YBiO2Cl2 (P4mm) / r²SCAN / formation enthalpy: -2.42 eV per atom
ZnSb2O4 (Pnma) / r2SCAN+rVV10 / formation enthalpy: -1.48 eV per atom
Al6MgCs4F24 (R-3m) / r2SCAN+rVV10 / formation enthalpy: -3.75 eV per atom
Al2Fe3B2 (Cmmm) / r²SCAN / formation enthalpy: -0.27 eV per atom
Sn2V3Cs2Sb3 (R-3m) / r2SCAN+rVV10 / formation enthalpy: -0.34 eV per atom
HoRu2B2 (Fddd) / r²SCAN / formation enthalpy: -0.62 eV per atom
CuBiP2Se6 (P-31c) / HSE06+D3 / formation enthalpy: -0.22 eV per atom
NdZnAsO (P4/nmm) / HSE / formation enthalpy: -1.92 eV per atom
Sn2WO5 (C2/m) / GGA-PBEsol / formation enthalpy: -1.71 eV per atom
TaTi2C2As2 (P-3m1) / r²SCAN / formation enthalpy: -0.69 eV per atom
Be5CuZr3 (P-62m) / MS2 / formation enthalpy: -0.18 eV per atom
TiBeCu2Te4 (P-42m) / HSE / formation enthalpy: -0.53 eV per atom
Nb2Sn2O7 (C2/c) / r²SCAN / formation enthalpy: -2.34 eV per atom
BeCdSe2 (I-42d) / HSE / formation enthalpy: -0.81 eV per atom
PtCs2O2 (I4/mmm) / r2SCAN+rVV10 / formation enthalpy: -1.20 eV per atom
BiPtSe (P213) / GGA-PBEsol / formation enthalpy: -0.36 eV per atom
Hf5N6 (P-3m1) / r²SCAN / formation enthalpy: -1.79 eV per atom
HfS2 (Ibam) / r2SCAN+rVV10 / formation enthalpy: -1.36 eV per atom
Ga10Mg3As12 (P3m1) / r²SCAN / formation enthalpy: -0.48 eV per atom
Ga5Y4Ba (Cmcm) / r2SCAN+rVV10 / formation enthalpy: -0.67 eV per atom
CuPt2Ni (R-3m) / r²SCAN / formation enthalpy: -0.13 eV per atom
In4CuLi9F24 (R-3) / HSE06+D3 / formation enthalpy: -2.70 eV per atom
NbCsTe2 (P6_3/mmc) / r²SCAN / formation enthalpy: -0.74 eV per atom
L21 AlCuAu2 / GGA-PBEsol / formation enthalpy: -0.29 eV per atom
Li2Zr5O2 (R3m) / r²SCAN / formation enthalpy: -1.22 eV per atom
Li2Cs3SiAs3 (C2/m) / optB86b-vdW / formation enthalpy: -0.60 eV per atom
BN (F-43m) / r²SCAN / formation enthalpy: -1.30 eV per atom; vs measured: formation enthalpy -266.8 kJ/mol (cubic (c-BN), 298 K, fluorine combustion calorimetry)
InAl3N4 (P-43m) / r²SCAN / formation enthalpy: -1.18 eV per atom
ThCu3Gd11SrO24 (P1) / HSE / formation enthalpy: -2.93 eV per atom
Na2GeO3 (Cmc21) / r2SCAN+rVV10 / formation enthalpy: -1.98 eV per atom
AlCu4Ho (Cmmm) / r²SCAN / formation enthalpy: -0.34 eV per atom
Nb3Tl5Se6 (P31m) / r2SCAN+rVV10 / formation enthalpy: -0.69 eV per atom